First-principles data

We ran rVV10 on SiHF3 (P63, #173) (at 8 gigapascals) (remark: doubtful) and found that its hole mass (harmonic mean over directions) is 3.315 m_e.
When TlInAl2Po4 (P4/mcc) is calculated with DFT-r2SCAN (remark: doubtful: the gap is so narrow that the bands may be inverted), the hole mass (harmonic mean over directions) is 0.369 m_e.
We ran rev-vdW-DF2 on HfSnPt2S8 (P2/m, #10) and found that its hole mass (harmonic mean over directions) is 0.714 m_e.
We ran DFT-HSE06 on Ag2Se (Pn-3m, #224) (remark: doubtful) and found that its hole mass (harmonic mean over directions) is 0.879 m_e. In the lab, Ag2Se (P212121) shows a hole mass of 0.54 m_e.